First-principles data

According to r2SCAN+rVV10, a free-standing (111) film of 3 cation layers cut from polar orthorhombic (Pca21) HfO2 (polar axis c, with 1 × (F⁻ added on the positive face and O replaced by F on the negative face) per 45 Å² cell) (remark: not checked against measurements) has a mean bond length of F bound to 1 cation (at the polarization's positive face) of 1.94 Å, a mean Bader charge of F bound to 1 cation (at the polarization's positive face) of -0.73 e, a mean d(M–O_2c) at the P⁺ surface of 1.99 Å, a mean Bader charge q_B of μ_2-O at the surface on the positive side of the polarization of -1.25 e, a mean d(M–O_3c) at the P⁺ surface of 2.15 Å and a mean Bader charge q_B of μ_3-O at the surface on the positive side of the polarization of -1.33 e.
According to r2SCAN+rVV10, a polar o-phase (Pca21) ZrO₂ (111) film with 5 layers of metal ions and vacuum on both sides (polar axis c, with 4 × (O replaced by 2 F) on each face per 46 Å² cell) (remark: not checked against measurements) has a mean bond length of F bound to 1 cation (at the polarization's negative face) of 1.88 Å, a mean Bader charge of F bound to 1 cation (at the polarization's negative face) of -0.65 e, a ⟨M–F⟩ bond length of 2-coordinated F at the negative polar (P⁻) termination of 2.15 Å, an average Bader charge of 2-fold cation-coordinated fluorine at the negatively polarized surface of -0.74 e, a ⟨M–F⟩ bond length of 3-coordinated F at the negative polar (P⁻) termination of 2.25 Å and an average Bader charge of 3-fold cation-coordinated fluorine at the negatively polarized surface of -0.79 e.